Computed values

hybrid DFT (HSE06) run on tetragonal Ti4HfN4 (space group I4/m, no. 87), (001) slab, thickness t = 4.2 Å finished: WF = 2.58 eV
DFT (r2SCAN) run on monoclinic Pd8SbSe2 (space group C2/m, no. 12), (100) slab, thickness t = 20.9 Å finished: WF = 4.76 eV
DFT-LDA run on orthorhombic In2Ni (space group Fddd, no. 70), (010) slab, thickness t = 4.7 Å (remark: doubtful: the k-mesh, or the interpolation on it, may be too coarse) finished: WF = 4.23 eV
hybrid DFT (HSE06) run on monoclinic Ru5Cr (space group Cm, no. 8), (010) slab, thickness t = 4.0 Å finished: WF = 4.29 eV
DFT (PBEsol) run on Rh3MgCa2, (10-10) film, approximately 10 Å thick, indexed in the ordered unit cell, with Sr on the outermost Ca sites finished: WF = 2.60 eV
DFT (PBEsol) run on hexagonal Ni2ScSb (space group P63/mmc, no. 194), (10-10) slab, thickness t = 10.9 Å finished: WF = 3.60 eV
DFT (PBEsol) run on tetragonal Zn5PdPt4 (space group P4/mmm, no. 123), (110) slab, thickness t = 8.0 Å finished: WF = 4.73 eV
HSEsol run on CaCu2Zn2 (space group I4/mmm), (100) surface, 8.2 Å film finished: WF = 3.68 eV
hybrid DFT (HSE06) run on InSn5 (space group Cmmm), (010) surface, 21.6 Å film finished: WF = 4.20 eV
DFT (PBEsol) run on dimanganese arsenide (Mn2As), (110) film, approximately 8 Å thick (remark: doubtful) finished: WF = 4.47 eV
DFT (PBEsol) run on cubic FeTa (space group Pm-3m, no. 221), (110) slab, thickness t = 8.6 Å finished: WF = 4.52 eV
DFT (r2SCAN) run on hexagonal PbPdYb (space group P-62m, no. 189), (10-10) slab, thickness t = 6.8 Å finished: WF = 3.33 eV
hybrid DFT (HSE06) run on tetragonal Ir5Ru4 (space group I4/mmm, no. 139), (100) slab, thickness t = 8.1 Å finished: WF = 4.48 eV
HISS run on CuZn3Ga (space group Cmcm), (010) surface, 5.7 Å film finished: WF = 3.98 eV
WC run on tetragonal AlPd2Y3 (space group P4/mmm, no. 123), (110) slab, thickness t = 9.8 Å finished: WF = 2.83 eV
hybrid DFT (HSE06) run on tetragonal Sc5CN4 (space group I4/m, no. 87), (001) slab, thickness t = 9.0 Å finished: WF = 4.40 eV
HSEsol run on tetragonal Au2Y (space group I4/mmm, no. 139), (001) slab, thickness t = 17.9 Å finished: WF = 4.75 eV
hybrid DFT (HSE06) run on monoclinic InPd2Sb (space group P21/c, no. 14), (001) slab, thickness t = 9.2 Å finished: WF = 4.40 eV
HSE12 run on tetragonal PtRh2Sc3 (space group P4/mmm, no. 123), (101) slab, thickness t = 9.1 Å finished: WF = 3.17 eV
r²SCAN+D3(BJ) run on monoclinic PtNbS2Se2 (space group Pm, no. 6), sheet, N = 3 layers (remark: doubtful) finished: WF = 5.16 eV
HSE12s run on monoclinic Co4Rh2Ir (space group C2/m, no. 12), (100) slab, thickness t = 8.5 Å (remark: doubtful) finished: WF = 4.26 eV
optPBE-vdW run on tetragonal NiCoFe (space group P4/mmm, no. 123), (110) slab, thickness t = 3.5 Å finished: WF = 4.86 eV
WC run on tetragonal Ag4BaSb2 (space group P42/mnm, no. 136), (100) slab, thickness t = 8.5 Å finished: WF = 4.14 eV
BEEF-vdW run on tetragonal InIrY2 (space group P4/mmm, no. 123), (110) slab, thickness t = 4.9 Å finished: WF = 3.49 eV
DFT (r2SCAN) run on CaAlF6 (space group Fm-3m), (001) surface, 4.0 Å film finished: WF = 9.32 eV
DFT-LDA run on hexagonal NiRu3Mo2 (space group P-6m2, no. 187), (11-20) slab, thickness t = 4.1 Å finished: WF = 4.07 eV
r²SCAN+rVV10 run on orthorhombic CoHfSi (space group Pnma, no. 62), (010) slab, thickness t = 9.5 Å finished: WF = 4.53 eV
hybrid DFT (HSE06) run on orthorhombic Ir5V (space group Cmmm, no. 65), (100) slab, thickness t = 7.6 Å finished: WF = 5.29 eV
DFT (r2SCAN) run on tetragonal Al4Cu5 (space group I4/mmm, no. 139), (110) slab, thickness t = 16.7 Å finished: WF = 4.49 eV
DFT (PBEsol) run on NiRuMo2, (100) film, approximately 8 Å in thickness, {110}-oriented in the parent tetragonal frame, platinum in place of the outermost nickel finished: WF = 4.75 eV
BEEF-vdW run on tetragonal NiPd5 (space group P4/mmm, no. 123), (110) slab, thickness t = 7.7 Å finished: WF = 5.25 eV
vdW-DF2 run on tetragonal IrTaSr (space group P4/nmm, no. 129), (100) slab, thickness t = 4.5 Å finished: WF = 1.92 eV